Computed values

Task: estimate the r2SCAN result for Zr10Sn7 (P-31m).
Answer: colour CIELAB (L*) 73, colour CIELAB (a*) 0.00, colour CIELAB (b*) 2 and colour CIELAB (C*) 2

Q: What does r2SCAN give for MoCr3N (Pm-3m, #221)?
A: The colour CIELAB (L*) is 81, the colour CIELAB (a*) is 3, the colour CIELAB (b*) is 2 and the colour CIELAB (C*) is 3.

Q: What does r2SCAN give for Ta4CP2 (P-62m, #189)?
A: The colour CIELAB (L*) is 77, the colour CIELAB (a*) is 0.00, the colour CIELAB (b*) is 2 and the colour CIELAB (C*) is 2.

Q: What does r2SCAN give for CuAl (P6/mmm)?
A: The colour CIELAB (L*) is 79, the colour CIELAB (a*) is 4, the colour CIELAB (b*) is 3 and the colour CIELAB (C*) is 5.

Q: What does r2SCAN give for CaNiGe2 (Cmcm, #63)?
A: The colour CIELAB (L*) is 70, the colour CIELAB (a*) is 5, the colour CIELAB (b*) is 4 and the colour CIELAB (C*) is 6.

Q: What does r2SCAN give for La2Mg4IrPt (Amm2, #38)?
A: The colour CIELAB (L*) is 78, the colour CIELAB (a*) is 0.00, the colour CIELAB (b*) is 2 and the colour CIELAB (C*) is 2.

Q: What does r2SCAN give for Sr2MgPd3Ga4 (P-4m2, #115)?
A: The colour CIELAB (L*) is 87, the colour CIELAB (a*) is -1, the colour CIELAB (b*) is 9 and the colour CIELAB (C*) is 9.

Q: What does r2SCAN give for La2YPd9 (P4/mmm, #123)?
A: The colour CIELAB (L*) is 76, the colour CIELAB (a*) is 1, the colour CIELAB (b*) is -3 and the colour CIELAB (C*) is 3.

Task: estimate the r2SCAN result for Ag2Sn (C2/m, #12).
Answer: colour CIELAB (L*) 88, colour CIELAB (a*) 1, colour CIELAB (b*) 1 and colour CIELAB (C*) 1

Q: What does r2SCAN give for Ag3Au2Zn4 (C2/m, #12)?
A: The colour CIELAB (L*) is 90, the colour CIELAB (a*) is 10, the colour CIELAB (b*) is 23 and the colour CIELAB (C*) is 25.

Q: What does r2SCAN+rVV10 give for BiSbAs (Cm, #8)?
A: The colour CIELAB (L*) is 86, the colour CIELAB (a*) is -1, the colour CIELAB (b*) is -4 and the colour CIELAB (C*) is 5.

Task: estimate the r2SCAN result for Mg2RuAl (P4mm, #99).
Answer: colour CIELAB (L*) 77, colour CIELAB (a*) 3, colour CIELAB (b*) 3 and colour CIELAB (C*) 4

Q: What does r2SCAN give for Fe3Pd4Cu (I4/mmm, #139)?
A: The colour CIELAB (L*) is 82, the colour CIELAB (a*) is 0.00, the colour CIELAB (b*) is 1 and the colour CIELAB (C*) is 1.

Q: What does r2SCAN give for CaAu8Al4 (I4/mmm, #139)?
A: The colour CIELAB (L*) is 86, the colour CIELAB (a*) is 1, the colour CIELAB (b*) is 4 and the colour CIELAB (C*) is 4.

Q: What does r2SCAN+rVV10 give for La4Ni4Bi3Sb5 (P-4m2)?
A: The colour CIELAB (L*) is 75, the colour CIELAB (a*) is -6, the colour CIELAB (b*) is 8 and the colour CIELAB (C*) is 10.

Task: estimate the r2SCAN result for Sc2W2C3 (C2/m, #12).
Answer: colour CIELAB (L*) 74, colour CIELAB (a*) -2, colour CIELAB (b*) 3 and colour CIELAB (C*) 4